Task: estimate the r2SCAN+rVV10 result for the reaction O-H* + AlMe2(OiPr) → O-AlMe(OiPr)* + CH4 (AlMe2(OiPr) = isopropoxodimethylaluminium) at a full inhibitor layer of bis(dimethylamino)dimethylsilane (bound by SiMe2(NMe2)2 + H* → SiC4H12N* + C2H7N; 2.1 per nm²) on amorphous SiO2 with 4.1 OH per nm² (1.45 nm² cell) (remark: one patch of a glass that a learned potential made; the slab has a lower form).
Answer: reacting H–C bond distance at the saddle point 1.56 Å, reacting Al–O bond distance at the saddle point 1.93 Å, reacting O–H bond distance at the saddle point 1.12 Å and reacting Al–C bond distance at the saddle point 2.05 Å

Q: What does r2SCAN+rVV10 give for the reaction N-H* + Ru(C6H6)(chd) → N-Ru(C6H6)(chd·H)* (Ru(C6H6)(chd) = (benzene)(1,3-cyclohexadiene)ruthenium) at a full inhibitor layer of acetylacetone (enol) (bound by Hacac + NH2* → C5H7O2* + NH3; 3.4 per nm²), less one molecule per cell, on non-crystalline Si3N4 with 4.3 surface NH2 and 4.3 surface NH per square nanometer (supercell area of 1.16 nm²) (remark: a spectator ligand has slipped on or left its metal; an unconfirmed saddle; one patch of a glass that a learned potential made; the slab has a lower form)?
A: The reacting H–C bond distance at the saddle point is 2.29 Å, the reacting Ru–N bond distance at the saddle point is 2.20 Å, the reacting N–H bond distance at the saddle point is 1.50 Å and the reacting Ru–C bond distance at the saddle point is 2.23 Å.